When a Ga atom (with a share of the trapped electrons; neighbours O at 1.85, 1.89 and 1.95 Å; nearest metal In at 2.53 Å; 4.82 Å from the defect) at interstitial H (charge -1; as a hydroxyl; nearest metals Ga at 2.2 Å, Ga at 2.4 Å, In at 2.7 Å, In at 3.0 Å and Ga at 3.2 Å) in amorphous indium gallium oxide with an atomic In:Ga ratio of 1:5 is calculated with HSE06 on r2SCAN geometries (remark: such values missed their lab check; a learned potential made the glass; metals trap two of the electrons, and in HSE06 such forms are almost never as stable as charge +1; includes a lasting rearrangement of the glass; the sign means little, as η is near 1), the quadrupole coupling C_Q of ⁷¹Ga is 19.5 MHz and the field-gradient asymmetry η is 0.89.
We ran r²SCAN on a Ga atom (bonded to 4 O; 3.29 Å from the defect) at interstitial H (charge -1; as a hydroxyl; nearest metals Ga at 2.4 Å, Ga at 2.5 Å, Ga at 2.8 Å, Ga at 3.0 Å and Ga at 3.2 Å) in amorphous Ga-Zn oxide (Ga:Zn = 5:1) (remark: such values missed their lab check; a learned potential made the glass; metals trap two of the electrons; includes a lasting rearrangement of the glass) and found that its quadrupole coupling C_Q of ⁷¹Ga is 21.2 MHz and its field-gradient asymmetry η is 0.89.